Fe5Si [P-62m], on the lattice of Ni5Si by PBEsol → average nearest-neighbor distance ⟨dNN⟩ 2.439 Å, avg. NN distance at the Fe site (12 neighbors) 2.446 Å
Pu1 Rh3 [Pm3̄m, no. 221], +3.6% biaxial strain parallel to (111), zero out-of-plane strain by r²SCAN → average nearest-neighbor distance ⟨dNN⟩ 2.841 Å, smallest first-neighbour distance of plutonium 2.841 Å, maximum first-shell bond length around plutonium 2.908 Å
MgHg3Se2Te2 [Cmm2], on the lattice of MgCd3Se2Te2 by r²SCAN → average nearest-neighbor distance ⟨dNN⟩ 2.673 Å, avg. NN distance at the Hg site (4 neighbors) 2.757 Å
Ag1 La1 N1 Ti1 [Cmcm, no. 63], in the LaZrAgN lattice by r²SCAN → average nearest-neighbor distance ⟨dNN⟩ 2.436 Å, avg. NN distance at the Ti site (4 neighbors) 2.205 Å